DFT results

TiAgTeO$_6$ [C2/c] by r²SCAN shifted to the HSE06 gap → calculated offset of the absorption onset above the band gap 0.14 eV, energy at which direct absorption first reaches 10 per micrometre 2.24 eV, direct contribution to the absorption coefficient at 589 nm 2.0 per μm, ideal solar cell efficiency η (thickness L = 0.5 μm, direct absorption) 19.6 %
AgCeTeSe [R$\bar{3}$m] by r²SCAN+rVV10 shifted to the HSE06 gap → calculated offset of the absorption onset above the band gap 0.21 eV, energy at which direct absorption first reaches 10 per micrometre 3.36 eV, direct contribution to the absorption coefficient at 589 nm 0.00 per μm, ideal solar cell efficiency η (thickness L = 0.5 μm, direct absorption) 9.3 %
K2Pb2Te2S [C2/m] by r²SCAN shifted to the HSE06 gap + SOC → calculated offset of the absorption onset above the band gap 0.35 eV, energy at which direct absorption first reaches 10 per micrometre 1.73 eV, direct contribution to the absorption coefficient at 589 nm 15 per μm, ideal solar cell efficiency η (thickness L = 0.5 μm, direct absorption) 19.3 %
SrCuScSe3 [Cmcm] by r²SCAN shifted to the HSE06 gap → calculated offset of the absorption onset above the band gap 0.35 eV, energy at which direct absorption first reaches 10 per micrometre 2.82 eV, direct contribution to the absorption coefficient at 589 nm 1.1 per μm, ideal solar cell efficiency η (thickness L = 0.5 μm, direct absorption) 17.1 %
Ca2BiInO6 [P21/c] by r²SCAN shifted to the HSE06 gap → calculated offset of the absorption onset above the band gap 0.23 eV, energy at which direct absorption first reaches 10 per micrometre 3.20 eV, direct contribution to the absorption coefficient at 589 nm 0.00 per μm, ideal solar cell efficiency η (thickness L = 0.5 μm, direct absorption) 6.6 %
PuCa$_3$N$_4$ [P2/c] by r²SCAN shifted to the HSE06 gap → calculated offset of the absorption onset above the band gap 0.02 eV, energy at which direct absorption first reaches 10 per micrometre 1.85 eV, direct contribution to the absorption coefficient at 589 nm 18 per μm, ideal solar cell efficiency η (thickness L = 0.5 μm, direct absorption) 26.8 %
PuMnPbO$_6$ [P$\bar{3}$1c] by r²SCAN shifted to the HSE06 gap → calculated offset of the absorption onset above the band gap 0.21 eV, energy at which direct absorption first reaches 10 per micrometre 2.67 eV, direct contribution to the absorption coefficient at 589 nm 0.00 per μm, ideal solar cell efficiency η (thickness L = 0.5 μm, direct absorption) 16.7 %
Ti$_2$K$_3$Cl$_9$ [Cmc2$_1$] by r²SCAN+U+rVV10 shifted to the HSE06 gap → calculated offset of the absorption onset above the band gap 0.23 eV, energy at which direct absorption first reaches 10 per micrometre 4.69 eV, direct contribution to the absorption coefficient at 589 nm 0.00 per μm, ideal solar cell efficiency η (thickness L = 0.5 μm, direct absorption) 6.3 %
Co$_2$NiO$_6$ [C2/m] by r²SCAN+U+rVV10 shifted to the HSE06 gap → calculated offset of the absorption onset above the band gap 0.11 eV, energy at which direct absorption first reaches 10 per micrometre 2.76 eV, direct contribution to the absorption coefficient at 589 nm 0.00 per μm, ideal solar cell efficiency η (thickness L = 0.5 μm, direct absorption) 13.9 %
Bi$_3$LaSe$_6$ [P2$_1$/m] by r²SCAN shifted to the HSE06 gap + SOC → calculated offset of the absorption onset above the band gap 0.23 eV, energy at which direct absorption first reaches 10 per micrometre 1.63 eV, direct contribution to the absorption coefficient at 589 nm 25 per μm, ideal solar cell efficiency η (thickness L = 0.5 μm, direct absorption) 22.8 %
Ti$_3$CrLi$_4$S$_8$ [Cm] by r²SCAN shifted to the HSE06 gap → calculated offset of the absorption onset above the band gap 0.37 eV, energy at which direct absorption first reaches 10 per micrometre 1.81 eV, direct contribution to the absorption coefficient at 589 nm 17 per μm, ideal solar cell efficiency η (thickness L = 0.5 μm, direct absorption) 22.1 %
MnSr$_2$Te$_3$ [Pnma] by r²SCAN+rVV10 shifted to the HSE06 gap → calculated offset of the absorption onset above the band gap 0.39 eV, energy at which direct absorption first reaches 10 per micrometre 3.00 eV, direct contribution to the absorption coefficient at 589 nm 0.00 per μm, ideal solar cell efficiency η (thickness L = 0.5 μm, direct absorption) 10.7 %
Sr2UO4 [Pbam] by r²SCAN+U shifted to the HSE06 gap → calculated offset of the absorption onset above the band gap 0.16 eV, energy at which direct absorption first reaches 10 per micrometre 3.18 eV, direct contribution to the absorption coefficient at 589 nm 0.00 per μm, ideal solar cell efficiency η (thickness L = 0.5 μm, direct absorption) 13.5 %
TiCrNaS$_4$ [Cm] by r²SCAN shifted to the HSE06 gap → calculated offset of the absorption onset above the band gap 0.05 eV, energy at which direct absorption first reaches 10 per micrometre 1.37 eV, direct contribution to the absorption coefficient at 589 nm 19 per μm, ideal solar cell efficiency η (thickness L = 0.5 μm, direct absorption) 31.4 %
PdNi$_2$Cs$_2$S$_4$ [Fmmm] by r²SCAN+rVV10 shifted to the HSE06 gap → calculated offset of the absorption onset above the band gap 0.27 eV, energy at which direct absorption first reaches 10 per micrometre 2.78 eV, direct contribution to the absorption coefficient at 589 nm 0.00 per μm, ideal solar cell efficiency η (thickness L = 0.5 μm, direct absorption) 9.7 %
SnCu$_2$RbCl$_8$ [P$\bar{1}$] by r²SCAN+rVV10 shifted to the HSE06 gap → calculated offset of the absorption onset above the band gap 0.06 eV, energy at which direct absorption first reaches 10 per micrometre 1.11 eV, direct contribution to the absorption coefficient at 589 nm 0.97 per μm, ideal solar cell efficiency η (thickness L = 0.5 μm, direct absorption) 22.1 %
MoFr$_2$F$_6$ [I4/mmm] by r²SCAN+U shifted to the HSE06 gap → calculated offset of the absorption onset above the band gap 3.61 eV, energy at which direct absorption first reaches 10 per micrometre 5.97 eV, direct contribution to the absorption coefficient at 589 nm 0.00 per μm, ideal solar cell efficiency η (thickness L = 0.5 μm, direct absorption) 0.0 %
SrTeSe$_3$ [Pnma] by r²SCAN+rVV10 shifted to the HSE06 gap → calculated offset of the absorption onset above the band gap 0.27 eV, energy at which direct absorption first reaches 10 per micrometre 1.21 eV, direct contribution to the absorption coefficient at 589 nm 70 per μm, ideal solar cell efficiency η (thickness L = 0.5 μm, direct absorption) 6.4 %
CuVP$_2$O$_8$ [P2$_1$/m] by r²SCAN shifted to the HSE06 gap → calculated offset of the absorption onset above the band gap 0.04 eV, energy at which direct absorption first reaches 10 per micrometre 3.33 eV, direct contribution to the absorption coefficient at 589 nm 0.00 per μm, ideal solar cell efficiency η (thickness L = 0.5 μm, direct absorption) 7.4 %
MgCa$_2$As$_2$ [Cmc2$_1$] by r²SCAN+rVV10 shifted to the HSE06 gap → calculated offset of the absorption onset above the band gap 0.38 eV, energy at which direct absorption first reaches 10 per micrometre 2.85 eV, direct contribution to the absorption coefficient at 589 nm 0.00 per μm, ideal solar cell efficiency η (thickness L = 0.5 μm, direct absorption) 13.8 %
UH2Br [R-3m, #166] by r²SCAN+rVV10 shifted to the HSE06 gap → calculated offset of the absorption onset above the band gap 0.00 eV, energy at which direct absorption first reaches 10 per micrometre 1.69 eV, direct contribution to the absorption coefficient at 589 nm 39 per μm, ideal solar cell efficiency η (thickness L = 0.5 μm, direct absorption) 29.5 %
VLi$_7$As$_4$ [C2/c] by r²SCAN shifted to the HSE06 gap → calculated offset of the absorption onset above the band gap 0.18 eV, energy at which direct absorption first reaches 10 per micrometre 2.01 eV, direct contribution to the absorption coefficient at 589 nm 19 per μm, ideal solar cell efficiency η (thickness L = 0.5 μm, direct absorption) 22.9 %
Zn$_2$Ba$_2$Sb$_2$O [P6$_3$/mmc] by r²SCAN+rVV10 shifted to the HSE06 gap → calculated offset of the absorption onset above the band gap 0.34 eV, energy at which direct absorption first reaches 10 per micrometre 2.25 eV, direct contribution to the absorption coefficient at 589 nm 7.0 per μm, ideal solar cell efficiency η (thickness L = 0.5 μm, direct absorption) 22.6 %
Cu$_2$BaTe$_2$ [Fddd] by r²SCAN+rVV10 shifted to the HSE06 gap → calculated offset of the absorption onset above the band gap 0.38 eV, energy at which direct absorption first reaches 10 per micrometre 2.14 eV, direct contribution to the absorption coefficient at 589 nm 9.2 per μm, ideal solar cell efficiency η (thickness L = 0.5 μm, direct absorption) 21.0 %